| Compound | Symmetry | Theory | Result | measured |
|---|---|---|---|---|
| C12H8CuI2N2O4 | P2_1/c, No. 14 | r²SCAN+rVV10 | electron mass (at 16° from the normal to the bc plane) 23 m_e | - |
| Ba2Cu2ThSe5 | C2/m, No. 12 | r²SCAN+rVV10 | electron mass (along b) 0.42 m_e; electron mass (along [10−1]) 0.44 m_e; electron mass (at 23° from [101]) 1.2 m_e | - |
| Cd3O2(SO4) | P-1, No. 2 | r2SCAN | electron mass (at 19° from [10−1]) 0.34 m_e; electron mass (at 17° from [1−11]) 0.36 m_e; electron mass (at 10° from [110]) 0.37 m_e | - |
| LiSr2AtO6 | C2/m, No. 12 | r2SCAN | electron mass (along b) 0.66 m_e; electron mass (at 5° from the normal to the bc plane) 0.88 m_e; electron mass (at 5° from c) 0.99 m_e | - |
| Ti2Rh2SbAs | Pm | r2SCAN | electron mass (at 4° from [101]) 0.67 m_e; electron mass (at 4° from [10−1]) 0.77 m_e; electron mass (along b) 0.78 m_e | - |
| NaEu(SO4)2 | P2_1/m, No. 11 | r2SCAN | electron mass (at 3° from the normal to the bc plane) 11 m_e | - |
| In2Te3 | Imm2 | r²SCAN+rVV10 | electron mass (along a) 0.11 m_e; electron mass (along c) 0.13 m_e; electron mass (along b) 0.15 m_e | In2Te3 (F-43m): electron mass = 0.7 m_e (300 K) |
| PbBi2Se2S2 | R-3m, No. 166 | r²SCAN+rVV10 | electron mass (in the ab plane) 0.16 m_e; electron mass (along c) 0.59 m_e | - |
| Rb2Tm2ZrS6 | C2/m, No. 12 | r²SCAN+rVV10 | electron mass (along b) 0.49 m_e; electron mass (at 3° from the normal to the bc plane) 0.80 m_e; electron mass (at 3° from c) 1.8 m_e | - |
| MgGeB2O6 | C2/c | r2SCAN | electron mass (at 9° from the normal to the bc plane) 0.47 m_e; electron mass (along b) 0.55 m_e; electron mass (at 9° from c) 0.69 m_e | - |
| Rb3TlPu2O9 | P-3m1 | r2SCAN | electron mass (in the ab plane) 2.7 m_e | - |
| Tl2PdI2Br4 | C2/m | r²SCAN+rVV10 | electron mass (normal to the bc plane) 0.23 m_e; electron mass (along b) 0.95 m_e; electron mass (along c) 1.4 m_e | - |
| C4H5O3F3 | C2, No. 5 | r²SCAN+rVV10 | electron mass (along b) 17 m_e; electron mass (at 12° from the normal to the ab plane) 22 m_e | - |
| NaAg2InCl6 | R3, No. 146 | r²SCAN+rVV10 | electron mass (in the ab plane) 0.42 m_e; electron mass (along c) 0.45 m_e | - |
| Tl5TaS4Cl2 | Amm2, No. 38 | r²SCAN+rVV10 | electron mass (along b) 0.69 m_e; electron mass (along a) 1.0 m_e; electron mass (along c) 1.1 m_e | - |
| FrVTeO6 | Imma, No. 74 | r2SCAN | electron mass (along a) 1.7 m_e; electron mass (along c) 3.0 m_e; electron mass (along b) 5.4 m_e | - |
| NiSbAsO6 | P-31c, No. 163 | r²SCAN+U | electron mass (in the ab plane) 0.29 m_e; electron mass (along c) 0.38 m_e | - |
| Bi2Cu2ZrO4Se2 | I4/mmm | r2SCAN | electron mass (in the ab plane) 0.18 m_e; electron mass (along c) 0.51 m_e | - |
| CaB2S4 | R-3 | r2SCAN | electron mass (in the ab plane) 1.4 m_e; electron mass (along c) 1.3 m_e | - |
| Cs2AsTe3 | P2_1/c, No. 14 | r²SCAN+rVV10 | electron mass (normal to the bc plane) 0.40 m_e; electron mass (along b) 0.84 m_e; electron mass (along c) 13 m_e | - |
| Tl2(HF2)2F | P-1, No. 2 | r2SCAN | electron mass (at 18° from the normal to the ab plane) 1.2 m_e; electron mass (at 21° from b) 2.3 m_e; electron mass (at 13° from a) 12 m_e | - |
| Sr2ScInSe5 | Cmc2_1, No. 36 | r²SCAN+rVV10 | electron mass (along a) 0.29 m_e; electron mass (along c) 0.56 m_e; electron mass (along b) 2.5 m_e | - |
| TlMnSbS3 | P2_1/m, No. 11 | r²SCAN+rVV10 | electron mass (along b) 0.24 m_e; electron mass (at 6° from the normal to the bc plane) 1.4 m_e; electron mass (at 6° from c) 5.3 m_e | - |
| CuSe2Br | P21/c | r²SCAN+rVV10 | electron mass (along b) 0.70 m_e; electron mass (at 16° from [101]) 0.98 m_e; electron mass (at 10° from [10−1]) 3.7 m_e | - |
| NiMnCr2O6 | R3, No. 146 | r²SCAN+U | electron mass (in the ab plane) 4.7 m_e; electron mass (along c) 8.7 m_e | - |
| LiLa2PuS5 | Cmc2_1, No. 36 | r2SCAN | electron mass (along c) 0.48 m_e; electron mass (along a) 0.49 m_e; electron mass (along b) 1.4 m_e | - |
| C12H22CdCl2N4S2 | P-1, No. 2 | r²SCAN+rVV10 | electron mass (at 21° from a) 1.7 m_e; electron mass (at 19° from b) 3.8 m_e; electron mass (normal to the ab plane) 45 m_e | - |
| LiCeTiO4 | P4/nmm, No. 129 | r²SCAN+U | electron mass (in the ab plane) 0.67 m_e | - |
| C11H11AgN2O3S | P-1 | r²SCAN+rVV10 | electron mass (along a) 0.86 m_e; electron mass (normal to the ac plane) 11 m_e | - |
| LaCoS3 | Pnma, No. 62 | r2SCAN | electron mass (along b) 0.84 m_e; electron mass (along c) 1.4 m_e; electron mass (along a) 2.0 m_e | - |
| Li3SmBi2S6 | C2/m, No. 12 | r2SCAN | electron mass (at 3° from a) 0.38 m_e; electron mass (along b) 0.42 m_e; electron mass (at 3° from the normal to the ab plane) 4.5 m_e | - |
| La5CuS8 | I-4 | r2SCAN | electron mass (in the ab plane) 0.73 m_e; electron mass (along c) 2.0 m_e | - |